Calculated properties

Compound; Symmetry; Theory; Remark; Average distance from the Te site to its first coordination shell [Å]
MgV2Te4; C2/m; DFT-r2SCAN; -; 2.842
As2Te5; Fdd2; DFT-PBEsol; doubtful: the result may have an error that comes from the set-up or the analysis; 2.682
Mg2BeTe3; Cc; DFT-HSE06; -; 2.473
SrTe2; C2/c; DFT-r2SCAN; -; 2.834
Rb2PbCd2Te4; C2/m; DFT-HSE06; -; 2.884
CuCNTe; R3m; DFT-r2SCAN; doubtful: two programs disagree under PBEsol; 2.046
B2S2Te9; C2; r²SCAN+D3(BJ); -; 2.481
ordered Cs0.5Rb0.5HTe; Pm; DFT-r2SCAN; -; 1.668